Calculated properties

HSE06 gives an interstitial O2 molecule in 2:1:3 amorphous In-Ga-Zn oxide (ratio In:Ga:Zn) (cavity-adjacent site, triplet η¹-O2 on Zn when q = 0, r(Zn–O) = 2.15 Å, terminal O not metal-coordinated) (remark: a learned potential made the glass; not checked against measurements, and a related check on crystals missed; one site in one model) a transition level below conduction band (0/-2) of 0.34 eV, a transition level below conduction band (0/-1) of 0.70 eV and a transition level below conduction band (-1/-2) of -0.02 eV.
HSE06 (relaxed in HSE06) gives interstitial O in amorphous In-Ga-Zn oxide (In:Ga:Zn = 5:1:3) (at a site where it rests at charge 0 as a peroxide ion, with O bonded to Zn at 2.02 Å, Zn at 2.10 Å, In at 2.23 Å, and O bonded to Zn at 2.00 Å, In at 2.31 Å) (remark: a learned potential made the glass; not checked against measurements, and a related check on crystals missed; one site in one model) a transition level below conduction band (0/-1) of 0.71 eV, a transition level below conduction band (-1/-2) of 1.07 eV, a transition level above valence band (0/-2) of 1.27 eV, a transition level above valence band (0/-1) of 1.44 eV and a transition level above valence band (-1/-2) of 1.09 eV.